| Crystal | Case | Theory | Remark | Base-10 logarithm of the reaction rate in s⁻¹ per unoccupied site, starting from the gaseous reactant at 1 Torr and 25 °C | Base-10 logarithm of the reaction rate in s⁻¹ per unoccupied site, starting from the gaseous reactant at 1 Torr and 250 °C | Base-10 logarithm of the reaction rate in s⁻¹ per unoccupied site, starting from the gaseous reactant at 1 Torr and 600 °C |
|---|---|---|---|---|---|---|
| H/Ge(111) at a coverage of one H on every top-layer Ge atom | etch step Cl2(g) → Cl (on a further Ge) + Cl (on the site's neighbour Ge), with the surface's Ge-Ge and Ge-Ge parted, and Ge-H formed (the first reaction of Cl2 near the Ge-Ge back bond of (*Ge)3GeH), simulation cell of 1.25 nm² | transition-state theory on RPBE//r2SCAN+rVV10 | r2SCAN+rVV10 missed its lab check on barriers; a lower path may exist; another bond may react more easily | -9.1 | -4.1 | -1.3 |